DFT results

r²SCAN + SOC run on LiDyGe [P-62m], holes (remark: The undoped crystal's own electrons and holes change the coefficient by 10 μV/K or more up to 10²⁰ per cm³ at 300 K, up to 10²⁰ at 600 K and up to 10²¹ at 900 K, and the second set's often at heavier doping and lower temperature too. Those values, of which some even have their sign reversed, hang on the overlap, and on giving electrons and holes the same relaxation time. r2SCAN can close a real gap. In the DFT code and without spin-orbit coupling, HSE06 gives these bands no gap) finished: Seebeck coefficient S at T = 300 K and doping concentration 1e+18 cm⁻³ = -41 uV/K, Seebeck coefficient S at T = 300 K and doping concentration 1e+19 cm⁻³ = -36 uV/K, Seebeck coefficient S at T = 300 K and doping concentration 1e+20 cm⁻³ = 33 uV/K, Seebeck coefficient S at T = 300 K and doping concentration 1e+21 cm⁻³ = 30 uV/K
r²SCAN + SOC run on C12H16Br2N2Na2O7S2 [C2], electrons (remark: The electrons are so heavy that they may hop rather than move in bands, which the calculation assumes) finished: Seebeck coefficient S at T = 300 K and doping concentration 1e+18 cm⁻³ = -744 uV/K, Seebeck coefficient S at T = 300 K and doping concentration 1e+19 cm⁻³ = -545 uV/K, Seebeck coefficient S at T = 300 K and doping concentration 1e+20 cm⁻³ = -347 uV/K, Seebeck coefficient S at T = 300 K and doping concentration 1e+21 cm⁻³ = -147 uV/K
HSE06 + SOC run on ZnAs2O4 [P21/c], holes finished: Seebeck coefficient S at T = 300 K and doping concentration 1e+18 cm⁻³ = 705 uV/K, Seebeck coefficient S at T = 300 K and doping concentration 1e+19 cm⁻³ = 506 uV/K, Seebeck coefficient S at T = 300 K and doping concentration 1e+20 cm⁻³ = 309 uV/K, Seebeck coefficient S at T = 300 K and doping concentration 1e+21 cm⁻³ = 120 uV/K
r²SCAN + SOC run on aluminate sodalite Cd₄Al₆O₁₂Te, electron carriers finished: Seebeck coefficient S at T = 300 K and doping concentration 1e+18 cm⁻³ = -358 uV/K, Seebeck coefficient S at T = 300 K and doping concentration 1e+19 cm⁻³ = -173 uV/K, Seebeck coefficient S at T = 300 K and doping concentration 1e+20 cm⁻³ = -50 uV/K
HSE06 + SOC run on MgAl₄O₇ [C2/c], holes finished: Seebeck coefficient S at T = 300 K and doping concentration 1e+18 cm⁻³ = 639 uV/K, Seebeck coefficient S at T = 300 K and doping concentration 1e+19 cm⁻³ = 442 uV/K, Seebeck coefficient S at T = 300 K and doping concentration 1e+20 cm⁻³ = 253 uV/K, Seebeck coefficient S at T = 300 K and doping concentration 1e+21 cm⁻³ = 113 uV/K
HSE06 + SOC run on Hg₂SO₄ (mercury(I) sulfate) [P2/c], electron carriers finished: Seebeck coefficient S at T = 300 K and doping concentration 1e+18 cm⁻³ = -391 uV/K, Seebeck coefficient S at T = 300 K and doping concentration 1e+19 cm⁻³ = -200 uV/K, Seebeck coefficient S at T = 300 K and doping concentration 1e+20 cm⁻³ = -62 uV/K
r²SCAN + SOC run on rhombohedral sodium hexafluoroarsenate, electron carriers finished: Seebeck coefficient S at T = 300 K and doping concentration 1e+18 cm⁻³ = -487 uV/K, Seebeck coefficient S at T = 300 K and doping concentration 1e+19 cm⁻³ = -291 uV/K, Seebeck coefficient S at T = 300 K and doping concentration 1e+20 cm⁻³ = -119 uV/K, Seebeck coefficient S at T = 300 K and doping concentration 1e+21 cm⁻³ = -30 uV/K
HSE06 + SOC run on Y₂Te₄O₁₁ [C2/c], electron carriers finished: Seebeck coefficient S at T = 300 K and doping concentration 1e+18 cm⁻³ = -673 uV/K, Seebeck coefficient S at T = 300 K and doping concentration 1e+19 cm⁻³ = -475 uV/K, Seebeck coefficient S at T = 300 K and doping concentration 1e+20 cm⁻³ = -280 uV/K, Seebeck coefficient S at T = 300 K and doping concentration 1e+21 cm⁻³ = -101 uV/K
r²SCAN + SOC run on TlHg₅Cl₁₁ [C2/m], holes finished: Seebeck coefficient S at T = 300 K and doping concentration 1e+18 cm⁻³ = 638 uV/K, Seebeck coefficient S at T = 300 K and doping concentration 1e+19 cm⁻³ = 439 uV/K, Seebeck coefficient S at T = 300 K and doping concentration 1e+20 cm⁻³ = 237 uV/K, Seebeck coefficient S at T = 300 K and doping concentration 1e+21 cm⁻³ = 25 uV/K
r²SCAN + SOC run on half-Heusler HfIrSb [F-43m], holes finished: Seebeck coefficient S at T = 300 K and doping concentration 1e+18 cm⁻³ = 489 uV/K, Seebeck coefficient S at T = 300 K and doping concentration 1e+19 cm⁻³ = 294 uV/K, Seebeck coefficient S at T = 300 K and doping concentration 1e+20 cm⁻³ = 125 uV/K, Seebeck coefficient S at T = 300 K and doping concentration 1e+21 cm⁻³ = 43 uV/K
r²SCAN + SOC run on Ba3CaTa2O9 [P-3m1], electrons finished: Seebeck coefficient S at T = 300 K and doping concentration 1e+18 cm⁻³ = -476 uV/K, Seebeck coefficient S at T = 300 K and doping concentration 1e+19 cm⁻³ = -284 uV/K, Seebeck coefficient S at T = 300 K and doping concentration 1e+20 cm⁻³ = -142 uV/K, Seebeck coefficient S at T = 300 K and doping concentration 1e+21 cm⁻³ = -79 uV/K
HSE06 hybrid DFT run on Ba2SmSbO6 [Fm-3m], electrons finished: Seebeck coefficient S at T = 300 K and doping concentration 1e+18 cm⁻³ = -366 uV/K, Seebeck coefficient S at T = 300 K and doping concentration 1e+19 cm⁻³ = -179 uV/K, Seebeck coefficient S at T = 300 K and doping concentration 1e+20 cm⁻³ = -53 uV/K
HSE06 + SOC run on La₂Ti₂O₅Se₂ [C2/m], holes finished: Seebeck coefficient S at T = 300 K and doping concentration 1e+18 cm⁻³ = 469 uV/K, Seebeck coefficient S at T = 300 K and doping concentration 1e+19 cm⁻³ = 271 uV/K, Seebeck coefficient S at T = 300 K and doping concentration 1e+20 cm⁻³ = 84 uV/K, Seebeck coefficient S at T = 300 K and doping concentration 1e+21 cm⁻³ = 27 uV/K
HSE06 + SOC run on MgGeP₂ (magnesium germanium phosphide) [P-4m2], electron carriers finished: Seebeck coefficient S at T = 300 K and doping concentration 1e+18 cm⁻³ = -381 uV/K, Seebeck coefficient S at T = 300 K and doping concentration 1e+19 cm⁻³ = -194 uV/K, Seebeck coefficient S at T = 300 K and doping concentration 1e+20 cm⁻³ = -62 uV/K
r²SCAN + SOC run on (UO2)2(C2O4)(OH)2·2H2O [P-1], holes finished: Seebeck coefficient S at T = 300 K and doping concentration 1e+18 cm⁻³ = 696 uV/K, Seebeck coefficient S at T = 300 K and doping concentration 1e+19 cm⁻³ = 498 uV/K, Seebeck coefficient S at T = 300 K and doping concentration 1e+20 cm⁻³ = 302 uV/K, Seebeck coefficient S at T = 300 K and doping concentration 1e+21 cm⁻³ = 119 uV/K
HSE06 + SOC run on Ba₂YInTe₅ [Cmc2₁], electron carriers finished: Seebeck coefficient S at T = 300 K and doping concentration 1e+18 cm⁻³ = -357 uV/K, Seebeck coefficient S at T = 300 K and doping concentration 1e+19 cm⁻³ = -178 uV/K, Seebeck coefficient S at T = 300 K and doping concentration 1e+20 cm⁻³ = -63 uV/K
HSE06 + SOC run on Cd₄TeSe₃ [P-43m], holes finished: Seebeck coefficient S at T = 300 K and doping concentration 1e+18 cm⁻³ = 492 uV/K, Seebeck coefficient S at T = 300 K and doping concentration 1e+19 cm⁻³ = 296 uV/K, Seebeck coefficient S at T = 300 K and doping concentration 1e+20 cm⁻³ = 125 uV/K, Seebeck coefficient S at T = 300 K and doping concentration 1e+21 cm⁻³ = 38 uV/K
r²SCAN + SOC run on Ba3SrSi2 [Pmc21], holes (remark: The undoped crystal's own electrons and holes change the coefficient by 10 μV/K or more up to 10¹⁹ per cm³ at 600 K and up to 10²⁰ at 900 K, and the second set's often at heavier doping and lower temperature too. Those values, of which some even have their sign reversed, hang on the gap, and on giving electrons and holes the same relaxation time. r2SCAN usually makes a gap too narrow. HSE06 gives these bands a gap of 0.60 eV) finished: Seebeck coefficient S at T = 300 K and doping concentration 1e+18 cm⁻³ = 499 uV/K, Seebeck coefficient S at T = 300 K and doping concentration 1e+19 cm⁻³ = 304 uV/K, Seebeck coefficient S at T = 300 K and doping concentration 1e+20 cm⁻³ = 138 uV/K, Seebeck coefficient S at T = 300 K and doping concentration 1e+21 cm⁻³ = 60 uV/K
r²SCAN + SOC run on Cu₂BeSnS₄ [I-42m], electron carriers (remark: The undoped crystal's own electrons and holes change the coefficient by 10 μV/K or more up to 10¹⁸ per cm³ at 600 K and up to 10¹⁹ at 900 K, and the second set's often at heavier doping and lower temperature too. Those values hang on the gap, and on giving electrons and holes the same relaxation time. r2SCAN usually makes a gap too narrow. HSE06 gives these bands a gap of 1.16 eV) finished: Seebeck coefficient S at T = 300 K and doping concentration 1e+18 cm⁻³ = -293 uV/K, Seebeck coefficient S at T = 300 K and doping concentration 1e+19 cm⁻³ = -138 uV/K, Seebeck coefficient S at T = 300 K and doping concentration 1e+20 cm⁻³ = -97 uV/K, Seebeck coefficient S at T = 300 K and doping concentration 1e+21 cm⁻³ = -29 uV/K
r²SCAN + SOC run on BiPdSbO6 [P-31c], electrons (remark: The undoped crystal's own electrons and holes change the coefficient by 10 μV/K or more up to 10¹⁸ per cm³ at 900 K, and the second set's often at heavier doping and lower temperature too. Those values hang on the gap, and on giving electrons and holes the same relaxation time. r2SCAN usually makes a gap too narrow. HSE06 gives these bands a gap of 2.10 eV) finished: Seebeck coefficient S at T = 300 K and doping concentration 1e+18 cm⁻³ = -709 uV/K, Seebeck coefficient S at T = 300 K and doping concentration 1e+19 cm⁻³ = -510 uV/K, Seebeck coefficient S at T = 300 K and doping concentration 1e+20 cm⁻³ = -311 uV/K, Seebeck coefficient S at T = 300 K and doping concentration 1e+21 cm⁻³ = -112 uV/K
HSE06 + SOC run on Rb₃BAs₂ [C2/c], holes finished: Seebeck coefficient S at T = 300 K and doping concentration 1e+18 cm⁻³ = 578 uV/K, Seebeck coefficient S at T = 300 K and doping concentration 1e+19 cm⁻³ = 382 uV/K, Seebeck coefficient S at T = 300 K and doping concentration 1e+20 cm⁻³ = 197 uV/K, Seebeck coefficient S at T = 300 K and doping concentration 1e+21 cm⁻³ = 68 uV/K
HSE06 + SOC run on LiCaGaN₂ [P2₁/c], electron carriers finished: Seebeck coefficient S at T = 300 K and doping concentration 1e+18 cm⁻³ = -334 uV/K, Seebeck coefficient S at T = 300 K and doping concentration 1e+19 cm⁻³ = -152 uV/K, Seebeck coefficient S at T = 300 K and doping concentration 1e+20 cm⁻³ = -50 uV/K, Seebeck coefficient S at T = 300 K and doping concentration 1e+21 cm⁻³ = -47 uV/K
r²SCAN + SOC run on BiAlBr₆ [P-1], holes finished: Seebeck coefficient S at T = 300 K and doping concentration 1e+18 cm⁻³ = 652 uV/K, Seebeck coefficient S at T = 300 K and doping concentration 1e+19 cm⁻³ = 454 uV/K, Seebeck coefficient S at T = 300 K and doping concentration 1e+20 cm⁻³ = 261 uV/K, Seebeck coefficient S at T = 300 K and doping concentration 1e+21 cm⁻³ = 93 uV/K
r²SCAN + SOC run on SrAu₂SnS₄ [I222], electron carriers finished: Seebeck coefficient S at T = 300 K and doping concentration 1e+18 cm⁻³ = -386 uV/K, Seebeck coefficient S at T = 300 K and doping concentration 1e+19 cm⁻³ = -196 uV/K, Seebeck coefficient S at T = 300 K and doping concentration 1e+20 cm⁻³ = -59 uV/K, Seebeck coefficient S at T = 300 K and doping concentration 1e+21 cm⁻³ = -35 uV/K